First-principles data

[PBEsol+DMFT] Au2Co3Ta2 in R-3m, neutral gold-site vacancy (VAu), 28-atom cell: largest long-lived d-shell local moment in the paramagnetic state = 0.621 Bohr magnetons, largest equal-time local magnetic moment of any d shell = 1.539 Bohr magnetons
[PBEsol+DMFT] C5Ta4Ti in Immm: largest long-lived d-shell local moment in the paramagnetic state = 0.055 Bohr magnetons, largest equal-time local magnetic moment of any d shell = 1.512 Bohr magnetons, mass enhancement factor = 1.019
[PBEsol+DMFT] β-Al2TiO5 in Cmcm, Hf substituting for Ti, 1 in 6: largest long-lived d-shell local moment in the paramagnetic state = 0.011 Bohr magnetons, largest equal-time local magnetic moment of any d shell = 1.176 Bohr magnetons
[PBEsol+DMFT] CoNa2Se2 in Ibam (remark: not the ground state): largest long-lived d-shell local moment in the paramagnetic state = 1.832 Bohr magnetons, largest equal-time local magnetic moment of any d shell = 2.060 Bohr magnetons